Calculated properties

In2CuPd3 in P4/mmm, (110) face, 9.2-Å-thick slab by rev-vdW-DF2 => work function 4.7 eV
SnGe5S6, sheet by MACE-MPA-0 (machine-learned potential) => formation energy -0.3 eV/atom
IrScO4 in P21/c, (001) face, 10.6-Å-thick slab by SevenNet-0 (machine-learned potential) => surface energy 0.8 J/m2
CoMgK2H6 in P-3 by optB88-vdW => density of states within about 0.4 eV of the Fermi level 0.287 states/eV per atom
Mg4Ag3 in I4/mmm, (100) surface, 5.0 Å film by MACE-MPA-0 (machine-learned potential) => surface energy 0.9 J/m2
In5Rh in I4/mcm, substitutional Sn impurity at the In site (10-fold site), 1 of 20 replaced by PET-OMat-S (machine-learned potential) => substitution energy 0.1 eV
rock-salt MgSe, substitutional Bi impurity at the Mg site, 1 of 16 replaced by PET-OMAD-S (machine-learned potential) => substitution energy 2.7 eV
cubic V2HfO7 in Pa-3, substitutional In impurity at the Hf site, 1 of 4 replaced by DFT-r2SCAN (remark: doubtful) => substitution energy 8.5 eV
Ni3CuAl2 in P4/mmm, (101) surface, 8.2 Å film by HISS => work function 4.2 eV
Cd2MgS2Te in P3m1, (11-20) face, 6.4-Å-thick slab by HISS+SOC (remark: doubtful: it includes the strain energy of another functional's geometry) => surface energy 0.4 J/m2
rock-salt PbS, substitutional Ni impurity at the Pb site, 1 of 16 replaced by vdW-DF2 => net spin moment of the cell 2 μB, largest spin moment on one atom 1.215 μB
Ni3Pt4V in I4/mmm, neutral H at an interstitial site, 32-atom supercell by DFT-r2SCAN (remark: doubtful) => density of states within about 0.4 eV of the Fermi level 0.983 states/eV per atom, spin polarisation near the Fermi level -45.55 %, net spin moment of the cell 10.42 μB, largest spin moment on one atom 0.945 μB
TiSn4S10 in P-3m1, neutral Ti interstitial, 45-atom cell, from the pure elements by r²SCAN+D3(BJ) (remark: doubtful) => formation energy -1.3 eV
Al8Co4Sc in Immm, substitutional Pb impurity at the Al site (next to 5 Al, 4 Co and 1 Sc), 1 of 16 replaced by DFT-HSE06 => density of states within about 0.4 eV of the Fermi level 0.373 states/eV per atom
Ag2PtMg6 in P-3m1, (10-10) face, 16.2-Å-thick slab by DFT-r2SCAN (remark: doubtful: the cells may differ in a second way, such as a distortion that only some of them made, so their differences needn't come from the stated change) => work function 3.7 eV
Li2TlAsI6 in R-3, (11-20) surface, 10.8 Å film by MS2 => ionization energy 6.3 eV